Calculated properties

| Formula | Space group | Case | Functional | Remark | Result |
|---|---|---|---|---|---|
| pristine W(110) | - | reaction [C5H14NSi]* + TaCl5 → Cl* + [C5H14NSi]TaCl4* at a full inhibitor layer of (dimethylamino)trimethylsilane (bound by SiMe3(NMe2) → SiC5H14N* + ½ H2; 2.0 per nm²), 10 Pa gas pressure, 1.48 nm² cell | transition-state theory on optB88-vdW//r2SCAN+rVV10 | not checked against measurements; an unconfirmed saddle; its electronic state is in doubt; with estimated vibrations | log10 of the forward rate constant from the adsorbed state (s⁻¹) at 400 °C 7.0 |
| amorphous SiO2 with 4.1 OH/nm² | - | trichloro(cyclopentadienyl)hafnium adsorbed on a full inhibitor layer of (dimethylamino)trimethylsilane (bound by SiMe3(NMe2) + H* → SiC3H9* + C2H7N; 2.8 per nm²), lateral cell area: 1.45 nm² | transition-state theory on r2SCAN+rVV10 | not checked against measurements; one patch of a glass that a learned potential made; the slab has a lower form; with estimated vibrations | log10 of the molecular desorption rate constant in s⁻¹ at 150 °C 12.3 |
| iridium silicide (IrSi) | Pnma | v_{Ir} | r2SCAN + defect scattering theory | not checked against measurements; the crystal distorts easily, so it may depend on the cell; only the initial slope, as a whole at.% may add far less; may depend on the cell's size; may not be converged with the cell's size | direction-averaged residual resistivity per atomic percent in the dilute limit 87.3 μΩ cm per at.%; dρ_0,a/dc (c → 0) 156 μΩ cm per at.%; residual resistivity increase per at.% of defects along [010], dilute limit 19.0 μΩ cm per at.%; residual resistivity increase per at.% of defects along [001], dilute limit 87.3 μΩ cm per at.% |
| aqueous conversion of [Zn(NO3)(OH)(H2O)3] (distorted octahedral, singlet, ligand bound by 2 O) to [Zn(NO3)(OH)(H2O)2] (tetrahedral, singlet, ligand bound by 1 O) | - | balanced by liquid water; ligand, in any protonation state: nitrate | PBE0-D3(BJ)/SMD//B3LYP-D4 with no outer waters | not checked against measurements | standard free energy change ΔG° at 25 °C -10.5 kJ mol⁻¹ |
| the reaction CH4* → CH3* + H* on Pt(111) | - | - | r2SCAN+rVV10//rev-vdW-DF2 | not checked against measurements | reaction energy at infinite separation of the adsorbed species -0.29 eV |
| amorphous In-Zn oxide (In:Zn = 1:2) | - | O atom (neighbours Zn at 1.94 Å (which has 5 O), In at 2.06 Å (5 O), In at 2.17 Å (4 O), Zn at 2.29 Å (5 O); 3.17 Å from the defect) at an O vacancy (charge +1; the missing O was bonded to 2 In and 2 Zn; nearest metals In at 1.7 Å, Zn at 2.2 Å, Zn at 2.5 Å, In at 2.6 Å and Zn at 2.9 Å) | HSE06 on r2SCAN geometries | a learned potential made the glass; it may ionize in a larger cell; this form is never the stable one in HSE06 | s-like net spin within the atom's PAW radius 0.006 electrons; n_p↑ − n_p↓ within the atomic PAW sphere 0.081 electrons |
| gaseous V(OiPr) | - | name: isopropoxovanadium | B2GP-PLYP-D3(BJ)//ωB97X-D3(BJ) | the triplet is spin-contaminated, so the true gap may differ much | electronic energy of the S = 1 state relative to the S = 2 state 0.38 eV |
| rhodium silicide (Rh2Si) | Pnma | (012)-oriented surface, outer planes as cut: Si/Si/Rh/Rh at depths of 0.0/0.2/0.4/0.5 Å, axes: 5.5 × 3.9 × 7.4 Å | optB88-vdW//rev-vdW-DF2 | not checked against measurements | workfunction 5.00 eV |